First-principles data

Q: What does DFT-HSE06 give for In_Hf in polar orthorhombic hafnium dioxide (Pca2_1) (charge -2, spin 1/2, about C1 symmetry, nucleus: O with 2 Hf at 2.03 Å and 1 In at 2.15 Å, 2.15 Å from the atom with the most spin) (remark: this charge is never the stable one; the electron may be partly the host's own)?
A: The ¹⁷O hyperfine coupling (Axx + Ayy + Azz)/3 is -110 MHz, the anisotropic ¹⁷O hyperfine coupling constant b (A∥ = a + 2b) is -8.63 MHz, the ¹⁷O quadrupole coupling constant is 1.78 MHz, the quadrupole asymmetry parameter is 0.61, the Voronoi atomic spin population ρ is 0.070 electrons and the integrated s spin density inside the atomic PAW sphere is 0.012 electrons.